DFT results

Calculations on an In atom (neighbours O at 2.05, 2.07, 2.18, 2.19 and 2.23 Å; nearest metal In at 3.14 Å; 2.35 Å from the defect) at an O vacancy (charge +2; the missing O was bonded to 3 In; nearest metals In at 2.3 Å, In at 2.4 Å, In at 3.0 Å, Ga at 3.5 Å and In at 3.6 Å) in reduced-density amorphous InGaZnO<sub>4</sub> (ρ = 5.53 g cm⁻³) with HSE06 on r²SCAN geometries (remark: such values missed their lab check, which had only other elements; a learned potential made the glass; includes a lasting rearrangement of the glass; the sign means little, as η is near 1) yield a quadrupole coupling C_Q of ¹¹⁵In of -170 MHz and a field-gradient asymmetry η of 0.94.